Computed values

| Crystal | Case | Functional | Remark | Quadrupole coupling C_Q of ¹⁷O [MHz] | Field-gradient asymmetry η |
|---|---|---|---|---|---|
| amorphous GaZnO_x (Ga/Zn = 1/1) | O atom (bonded to 3 Ga; 2.75 Å from the defect) at interstitial H (charge -1; as a hydroxyl; nearest metals Zn at 2.5 Å, Ga at 2.6 Å, Ga at 2.6 Å, Zn at 2.7 Å and Zn at 2.9 Å) | r2SCAN meta-GGA | such values missed their lab check; a learned potential made the glass; metals trap two of the electrons | 5.78 | 0.18 |